amorphous InGaZnO4 of low density (5.53 g/cm³), Ga atom (bonded to 4 O at 1.83 to 1.93 Å), defect-free, quenched sample 5; LAK on r²SCAN geometries (remark: such values missed their lab check; a learned potential made the glass); ⁷¹Ga C_Q 14.9 MHz
the reaction SiF* → F* + Si* on Mo(111); RPBE//rev-vdW-DF2; intrinsic activation energy of the surface step, from the adsorbed reactant 0.20 eV
cubic Y2O3, point defect Vac_Y, charge -2, spin 1/2, on the Y site with 6 O at a mean 2.28 Å, about C1 symmetry, nucleus: O with 3 Y at 2.29 to 2.41 Å, with the most spin; HSE06 (remark: this charge is never the stable one); isotropic hyperfine interaction with the oxygen-17 nucleus -40.7 MHz; ¹⁷O axial hyperfine parameter b with A∥ = a + 2b -126 MHz; CQ(¹⁷O) -16.0 MHz; η_EFG 0.03; ∫(ρ↑ − ρ↓) dV over the atom's Voronoi cell 0.888 electrons; atomic s spin population ρs (PAW sphere) 0.012 electrons
second transition state in the aqueous oxidation of the Si-Ge bond of Si(OSiH3)2(GeH3)-GeH3 (a cluster model of SiGe under its native oxide) by H2O2, 3 further explicit waters, etchant at 1 mol/L, multistep oxidation; at this point: Ge-O forms, Si-Ge breaks, O-O breaks and 2 H transfers; ωB97M-V/SMD//B3LYP-D4; Wiberg bond order between the central Si and the leaving Ge 0.64; IAO charge on the central Si atom 1.26 e; IAO partial charge of the leaving germanium atom 0.07 e
pristine (110) surface of RuO2, reaction aniline → NHPh* + H* (by N-H scission), simulation cell cross-section 1.18 nm²; optB88-vdW//r²SCAN+rVV10 (remark: r2SCAN+rVV10 missed its lab check on barriers; its electronic state is in doubt; r2SCAN+rVV10's magnetism here may be an artefact); reaction barrier from the adsorbed state 0.37 eV; ETS − E(separated reactants) -2.11 eV
the reaction SiHOC(CH3)(CHC(CH3)(O))* → acac* + SiH* on Si-terminated NiSi2(111), acac: acetylacetonate; rev-vdW-DF2; r(O···Si) of the scissile bond in the transition structure 2.15 Å; imaginary frequency of the transition state (magnitude, rigid slab) 191 1/cm; net charge on the adsorbate at the saddle point (Bader partitioning) -1.01 e; zero-point energy contribution to the forward activation barrier -0.08 eV
amorphous phase of In-Ga-Zn-O with 10:1:1 cation stoichiometry, O atom (bonded to 3 In; 2.70 Å from the defect) (the lower in coupling of 2 such) at an O vacancy (charge 0; the missing O was bonded to 3 In; nearest metals In at 1.8 Å, In at 2.3 Å, In at 2.3 Å, In at 3.1 Å and In at 3.6 Å); r2SCAN (remark: such values missed their lab check; a learned potential made the glass; it may ionize in a larger cell); ¹⁷O quadrupole coupling C_Q (eQV_zz/h) 4.85 MHz; quadrupolar asymmetry 0.27
unimolecular decomposition of the free Zn(GeH3)Cl cation to Cl + Zn(GeH3)⁺; ωB97M-V//ωB97X-D3(BJ) (remark: not checked against measurements); ΔE of dissociation at 0 K 1.62 eV
HfO2/SiO2 on Si0.75Ge0.25(001) strained to Si, Si atom (bonded to 1 H at 1.49 Å, 1 O at 1.63 Å and 2 Ge at 2.36 Å; 0.4 Å into the Si0.75Ge0.25 from the Si0.75Ge0.25/SiO2 interface at the channel's lower face) in a stack; PBEsol ΔSCF on HSE06 geometries (remark: atoms' shifts narrowly missed their lab check; one small model of the interface; the alloy is an ordered stand-in; the frozen core made Si's shifts 12% too large in test molecules); silicon 2p binding energy minus its average over the interior of the Si0.75Ge0.25 0.95 eV; ΔEB(Si 2p, initial state) relative to the Si0.75Ge0.25 interior mean 0.40 eV; final-state contribution to the Si 2p core-level shift relative to the mean line inside the Si0.75Ge0.25 0.55 eV
atomic H (one atom) on free-standing graphene with a single-ring hexavacancy lined by 6 N atoms in place of its rim carbons; HSE06-D3(BJ) on r²SCAN+rVV10 geometries (remark: barely checked against measurements); E_bind at the global-minimum site (free-atom reference, bound states positive) 3.35 eV; energy relative to ½ H2 (at its deepest site) -1.09 eV; energy relative to an adatom on the pristine sheet (at its deepest site) -2.58 eV
dehydrated a-SiO2 (strained, exposed Si sites, 1.4 free OH nm⁻²), surface Si atom (bonded to 3 O, and to F of the adsorbate; 1.5 Å below the adsorbate-free surface's top heavy atom) beside reacted WF6 (split into F5W (on O) and F (on Si)), at a coverage of 0.69/nm²; HSE06 ΔSCF on r²SCAN+rVV10 geometries (remark: its lab check passed, but had no case like this; one small patch, and a learned potential made the glass; the surface is metastable, as it has a lower form; other products may be lower); Si 2p3/2 binding energy (referenced to the vacuum level of the adsorbate-free surface, calibrated to one measured line) 109.35 eV; XPS chemical shift of Si 2p3/2 from the substrate component 0.50 eV
gaseous MoO2H⁻, triplet, anion of: hydridodioxomolybdenum; r²SCAN-D4//ωB97X-D3(BJ) (remark: the singlet is spin-contaminated, so the true gap is probably about twice this); S–T gap E_singlet − E_triplet (without ZPVE) 0.15 eV
amorphous Si3N4 film surface with NH2 and NH site densities of 4.3 and 4.3 nm⁻², respectively, reaction [C4H8O]* + Ru(chd)(CO)3 → [C4H8O]Ru(chd)(CO)2* + CO (Ru(chd)(CO)3 = tricarbonyl(1,3-cyclohexadiene)ruthenium) at a full inhibitor layer of butanal (bound by butanal → C4H8O*; 0.9 per nm²), simulation cell cross-section 1.16 nm²; HSE06-D3(BJ)//r²SCAN+rVV10 (remark: not checked against measurements; a structure isn't fully relaxed; from a constrained structure, not a true saddle; its edge-sharing tetrahedra may be unusually reactive; one patch of a glass that a learned potential made; the slab has a lower form); ETS − E(separated reactants) 3.49 eV; reaction barrier from the adsorbed state 4.39 eV
bilayer of GaSe-type Ga2SSe (Se-Ga-Ga-S from the bottom) on H-MoTe2 in AbA AccA stacking, anion positions in capital letters, lowest plane first, strained to remove the lattice mismatch; LDA (remark: not checked against measurements); energy relative to AbA BaaB stacking 71.45 meV per unit cell; interlayer distance between facing atomic planes 3.952 Å; potential step (top vacuum minus bottom vacuum) -217.0 mV
Sc-doped polar orthorhombic (Pca2_1) ZrO2 with Sc on 6.25% of cation sites, compensating vacancies on 1.56% and uncompensated vacancies on 1.56% of the O sites, zero external stress, one special quasi-random Zr30Sc2O62 cell, domain-wall-free switching with interchange of the spacer and polar layers; HSE06 on r²SCAN+rVV10 geometries (remark: not checked against measurements); polarization reversal barrier 34.1 meV per formula unit
RhF3 on Al/Rh-terminated RhAl(110); detailed balance with unit sticking on optB88-vdW//rev-vdW-DF2 (remark: the same calculation in rev-vdW-DF2 missed its lab check on binding energies; some starts fell apart, so it may be short-lived); log10 k_des (s⁻¹) at 200 °C -35.1; log10 k_des (s⁻¹) at 300 °C -25.8; log10 k_des (s⁻¹) at 400 °C -19.3
Si(100)-(2×1), with one H on each dimer atom, reaction Si-H* + Si3H8 → Si-SiH3* + SiH3(SiH3), 1.18 nm² cell; optB88-vdW//r²SCAN+rVV10 (remark: not checked against measurements); ΔE, separated reactants → adsorbed products -0.57 eV; overall energy change of reaction from isolated reactants to isolated products -0.29 eV; product desorption energy 0.28 eV
4H-SiC, point defect O_i, 4H polytype, charge -1, spin 1/2, about Cs symmetry, nucleus: Si with 1 O at 1.63 Å and 3 C at 1.86 to 1.88 Å, with the most spin; HSE06 (remark: this charge is never the stable one; probably depends on the cell's size; the isotropic part lacks core polarization); eigenvalue of A(²⁹Si) closest to zero -93.2 MHz; ²⁹Si principal hyperfine coupling constant (intermediate in magnitude) -93.6 MHz; silicon-29 hyperfine interaction along the principal axis of strongest coupling -150 MHz
oxygen interstitial defect in amorphous In-Ga-Zn oxide of metal composition In:Ga:Zn = 5:1:3, at a site where it rests at charge 0 as a peroxide ion, with O bonded to Ga at 2.03 Å, Zn at 2.14 Å, In at 2.37 Å, and O bonded to Zn at 2.13 Å, Zn at 2.21 Å, In at 2.31 Å, Fermi level at the conduction band minimum, against ½O2; HSE06 (relaxed in HSE06) (remark: a learned potential made the glass; not checked against measurements, and a related check on crystals missed; one site in one model); ΔEf (charge 0) 0.64 eV; ΔEf (charge -1) 0.26 eV; ΔEf (charge -2) -0.69 eV
CO adsorbed on the fluorinated m-ZrO2(-111) surface with a surface F density of 18.0 nm⁻², molecular adsorbate, areal density 0.75 nm⁻²; r²SCAN+rVV10 (remark: the surface is metastable, as it has a lower form); Bader charge on the adsorbate (net, positive for electron loss) 0.05 e; adsorbate-induced shift of the vacuum level -0.22 eV
amorphous-phase Ga2O3, Ga atom (with a share of the trapped electrons; neighbours O at 1.90, 1.95 and 2.06 Å; nearest metal Ga at 2.63 Å; 1.64 Å from the defect) at an O vacancy (charge 0; the missing O was bonded to 2 Ga; nearest metals Ga at 1.3 Å, Ga at 1.6 Å, Ga at 3.0 Å, Ga at 3.5 Å and Ga at 3.7 Å); r2SCAN (remark: such values missed their lab check; a learned potential made the glass; includes a lasting rearrangement of the glass); ⁷¹Ga C_Q 27.7 MHz; quadrupolar asymmetry 0.84
cleavage of the CHCl–H bond in gas-phase CH2Cl; PBE0-D3(BJ)//ωB97X-D3(BJ) (remark: not checked against measurements; a ground state's spin is unsure); energy required to break the bond at T = 0 K 4.50 eV
Si-N bond breaking by H2O, with assistance from H3PO4, in the water-solvated Si(NH2)3-N(CH3)SiH3 cluster model of SiCN, 1 M etchant, 3 more waters treated explicitly, associative channel; PBE0-D3(BJ)/SMD//B3LYP-D4 (remark: this method missed its lab check); Gibbs energy of the eighth intermediate relative to the separated reactants (adduct, 25 °C) -44.5 kJ/mol; ΔG of the product complex vs. separated reactants (25 °C) -100.2 kJ/mol
a 4-atom Cu cluster on bare monoclinic HfO2(-111), lowest form found, unreacted with the surface; r²SCAN+rVV10 (remark: this method missed its lab check); energy released per atom when isolated adatoms aggregate into the cluster (positive if exothermic) 1.05 eV; reaction energy for cluster(N) → cluster(N−1) + isolated adatom, all adsorbed 1.69 eV; E_f/atom, referenced to the bulk metal 1.42 eV; per-atom atomization energy of the supported cluster, to free atoms and the bare surface 2.72 eV; fragmentation energy into adsorbed clusters of 2 and 2 atoms 0.89 eV
hydroxylated α-Al2O3(0001) termination with 15.3 μ-OH/nm², adsorbed product of the step O-H* + O-BCl2* → (O)2BCl* + HCl (earlier: BCl3 binds at O-H and loses Cl as HCl), at a coverage of 0.73/nm²; r²SCAN on r²SCAN+rVV10 geometries (remark: the product may have lower forms); vacuum-level shift upon adsorption (vs. the adsorbate-free surface) 0.71 eV
delta-YH2 (space group Fm-3m, cubic), r2SCAN-relaxed structure; r2SCAN; vF (Fermi-surface average) 6.93 ×10⁵ m/s
HfO2 in the tetragonal P42/nmc structure with Er replacing 6.25% of the cations, charge-balanced by vacancies on 1.56% of the O sites, epitaxial constraint: polar phase (111), biaxial strain -2%, orientation of lowest energy for this phase, 1 SQS, Hf30Er2O63; r²SCAN+rVV10 (remark: not checked against measurements; the tetragonal cell is distorted, and is tetragonal only on average); tr(ε∞)/3 4.65
the reaction Co(acac)3(g) + Al(CH3CH(CH2)CH3)3(g) → CoAl(s) + 3 CH3C(CH2)CH3(g) + 3 CH3CCH(g) + 6 CO(g) + 6 H2(g), acac: acetylacetonate; rev-vdW-DF2 (remark: this method missed its lab check, putting depositions too far uphill); ΔE_rxn (electronic) 15.91 eV; reaction Gibbs energy at 200 °C with all gaseous species at partial pressures of 1 bar 2.23 eV; reaction Gibbs energy at 300 °C with all gaseous species at partial pressures of 1 bar -0.18 eV; reaction Gibbs energy at 400 °C with all gaseous species at partial pressures of 1 bar -2.59 eV
conversion of [Si(OH)(BH3)(SiH3)2]⁻ and H2O2 to [Si(OH)(BH3)(SiH3)(OSiH3)]⁻ and H2O in water, 1 M undissociated species in pure water, implicit solvent only; ωB97M-V/SMD//B3LYP-D4 (remark: checked against only a few measurements); ΔrG(25 °C) -522.6 kJ/mol; reaction energy (electronic, no ZPE or thermal corrections) -539.8 kJ/mol
amorphous In-Zn oxide (In:Zn = 5:1), O atom (of a hydroxyl; neighbours Zn at 2.01 Å (which has 4 O), In at 2.12 Å (5 O); H at 0.971 Å; 0.97 Å from the defect) at interstitial H (charge -1; as a hydroxyl; nearest metals Zn at 2.4 Å, Zn at 2.5 Å, In at 2.7 Å, In at 2.7 Å and In at 3.5 Å); LAK on r²SCAN geometries (remark: such values missed their lab check; a learned potential made the glass; it may ionize in a larger cell; metals trap two of the electrons, and in HSE06 such forms are almost never as stable as charge +1; includes a lasting rearrangement of the glass); ¹⁷O quadrupole coupling C_Q (eQV_zz/h) -6.88 MHz; quadrupolar asymmetry 0.45
amorphous In-Ga-O with In:Ga = 3:1, O atom (neighbours In at 2.03 Å (which has 5 O), In at 2.10 Å (6 O), In at 2.10 Å (6 O)), sample 4, generated by quenching, no defect introduced, smeared by 1 eV, energy axis anchored to the peak position measured for ZnO; r²SCAN with a full core hole (remark: such values missed their lab check; a learned potential made the glass); O K-edge absorption threshold (taken at a cross-section of 0.25 Mb) 531.44 eV; O K-edge absorption centroid position in the 528–548 eV window 537.99 eV; energy of the 1st of 2 peaks in the oxygen K-edge X-ray absorption spectrum 533.2 eV; position of the 2nd of 2 oxygen K-edge absorption peaks 537.5 eV
gaseous IrO2Br2, name: dibromodioxoiridium; ωB97M-V//ωB97X-D3(BJ) (remark: not checked against measurements); vertical electron affinity 3.15 eV; vertical detachment energy (VDE) of the anion 5.32 eV